DFT results

DSH gives rhombohedral Li3NbS3Te in R3m, #160 a calculated direct band gap of 4.617 eV.
Measurements on unstrained AgGaO2 (β, Pna21) find a band gap of 2.1 eV. BLYP+D3(BJ) gives alpha-AgGaO2 in R-3m (+3% uniaxial strain along [1-100], other dimensions held) a calculated direct band gap of 1.472 eV.
rSCAN gives monoclinic Na2MgZnSTe2 in Cm, #8 a calculated direct band gap of 2.489 eV.
GGA-PBEsol gives Li2PbGeS4 in I-42m (-2.4% uniaxial strain along [001]) a calculated direct band gap of 2.367 eV.
PBEsol+D3(BJ)+U predicts that Mg2CdZnTe4 in I-42m has a calculated direct band gap of 1.694 eV.
LDA (VWN) gives 2H-copper(I) aluminate in P63/mmc, #194 a calculated direct band gap of 2.524 eV.
PBEsol+D3(BJ) gives tetragonal MgZn2SSe2 in I-4m2, #119 (+1% equibiaxial strain in (100)) a calculated direct band gap of 1.678 eV.
PBEsol0+SOC predicts that monoclinic GeTiO4 in P21/c, #14 (fixed GeSiO4 cell) has a calculated direct band gap of 4.640 eV.
HSE predicts that triclinic Au2SbAsS4 in P1, #1 (-2% equibiaxial strain in (010)) has a calculated direct band gap of 2.281 eV.
r²SCAN gives hexagonal rubidium zinc arsenide (RbZnAs) in P-6m2, #187 a calculated direct band gap of 0.726 eV.
r2SCANh gives RbAgTe in P-6m2 a calculated direct band gap of 1.402 eV.
HSE predicts that monoclinic Ga2BAlN3P in Pm, #6 has a calculated direct band gap of 1.908 eV, a hole effective mass m_h* harmonically averaged over directions of 0.427 m₀, a Hill-averaged shear modulus G_H of 115.4 GPa, an E_Hill of 287.0 GPa, a Poisson's ratio ν_H in the Hill approximation of 0.243 and a longitudinal acoustic velocity (polycrystalline average) of 8.646 km s⁻¹.
HSE predicts that orthorhombic RbHS (rubidium hydrogen sulfide) in Cmcm, #63 (pressure: 3 GPa, input cell: Cmcm) has a calculated direct band gap of 4.455 eV.
B3PW91 predicts that MgLa2TiO6 in C2/m has a calculated direct band gap of 5.313 eV.
WC gives tetragonal magnesium zinc selenide (MgZnSe2) in P-4m2, #115 a calculated direct band gap of 1.694 eV.
optB88-vdW gives tetragonal lithium zinc scandium oxide (LiZn2ScO4) in I-42m, #121 (fixed LiZn2AlO4 cell) a calculated direct band gap of 3.208 eV.